a-InGaZnO (In:Ga:Zn = 10:1:1), Zn atom (bonded to 4 O; to 5 O without the defect; 2.51 Å from the defect) at interstitial H (charge -1; as H on metal; nearest metals In at 1.9 Å, In at 2.0 Å, Zn at 2.5 Å, In at 3.0 Å and In at 3.6 Å)
functional: LAK on r2SCAN geometries
remark: such values missed their lab check; a learned potential made the glass; usually not the lowest form at this charge
quadrupole coupling C_Q of ⁶⁷Zn: -23.2 MHz

amorphous Ga-Zn oxide (Ga:Zn = 1:5), Zn atom (bonded to 4 O at 1.95 to 2.03 Å), defect-free, quenched sample 5
functional: r2SCAN with semicore states
remark: such values missed their lab check; a learned potential made the glass
quadrupole coupling C_Q of ⁶⁷Zn: 33.4 MHz

amorphous InZnO_x (In/Zn = 1/2), Zn atom (neighbours O at 1.89, 2.01, 2.02 and 2.03 Å; nearest metal Zn at 2.72 Å; 2.65 Å from the defect) at an O vacancy (charge +2; the missing O was bonded to 1 In and 3 Zn; nearest metals Zn at 1.9 Å, Zn at 2.3 Å, In at 2.3 Å, Zn at 2.6 Å and Zn at 2.9 Å)
functional: LAK on r2SCAN geometries
remark: such values missed their lab check; a learned potential made the glass
quadrupole coupling C_Q of ⁶⁷Zn: 32.7 MHz
field-gradient asymmetry η: 0.44

amorphous InZnO_x (In/Zn = 2/1), Zn atom (bonded to 4 O; 3.85 Å from the defect) at an O vacancy (charge 0; the missing O was bonded to 4 In; nearest metals In at 1.7 Å, In at 2.4 Å, In at 2.5 Å, In at 2.8 Å and Zn at 3.7 Å)
functional: LAK on r2SCAN geometries
remark: such values missed their lab check; a learned potential made the glass; includes a lasting rearrangement of the glass
quadrupole coupling C_Q of ⁶⁷Zn: -14.3 MHz